Compound	Space group	Case	Theory	Result
Ca2MgNAs	P4/mmm, no. 123	-	GGA-PBEsol	lowest q = 0 optical phonon frequency ν_opt (minus sign if imaginary) 56.79 1/cm
RhPt2Sn	P4/mmm, no. 123	uniaxially strained by -2.4% along [110]	GGA-PBEsol	density of states N(E) averaged over approximately E_F ± 0.2 eV 0.646 states/eV per atom; mean Fermi velocity ⟨v_F⟩ 3.080 10⁵ m/s; E(ε) − E(0) 9.363 meV/atom; longitudinal stress in uniaxial tension (+) or compression (−) -8.243 GPa